{"formula": "B2 RuGa", "xc": "LAK", "average DOS within approximately ±0.2 eV of the Fermi level [states/eV per atom]": 0.903, "average Fermi velocity [10⁵ m/s]": 4.757}
{"formula": "Hg1 Zr3", "sg": "Pm-3n", "xc": "revPBE", "average DOS within approximately ±0.2 eV of the Fermi level [states/eV per atom]": 0.732}
{"formula": "Hf1 Pt1 Se4", "sg": "C2/m", "case": "+1% biaxial strain in the (100) plane", "xc": "rev-vdW-DF2", "mean atomic volume [Å³/atom]": 23.7}
{"formula": "MgO", "sg": "Fm-3m", "xc": "LDA", "computed minimum direct band gap [eV]": 4.673, "measured": "band gap 7.6 eV"}
{"formula": "ordered Zr0.5Hf0.5N", "sg": "P4/mmm", "xc": "PBEsol", "elastic stiffness constant C13 [GPa]": 103.6, "elastic stiffness constant C33 [GPa]": 620.5, "elastic stiffness constant C44 [GPa]": 122.8, "VRH Poisson's ratio": 0.249, "longitudinal sound speed in the polycrystalline material [km s⁻¹]": 6.853, "polycrystalline shear wave velocity [km s⁻¹]": 3.961}
{"formula": "As2 Pb1 S4", "sg": "Pnma", "case": "-2.25% uniaxial strain along [001]", "xc": "PBE", "maximum first-shell As–neighbour separation r_max [angstrom]": 2.752, "avg. transverse strain ε_T [%]": 0.623}
{"formula": "B2 cobalt monoaluminide", "xc": "PBEsol", "remark": "doubtful", "average Fermi velocity [10⁵ m/s]": 2.956}
{"formula": "Sr1 Tl1", "sg": "Pm-3m", "xc": "SevenNet-l3i5 (machine-learned potential)", "longitudinal sound speed in the polycrystalline material [km s⁻¹]": 2.307, "polycrystalline shear wave velocity [km s⁻¹]": 1.103, "Debye temperature from elastic constants [K]": 113.1}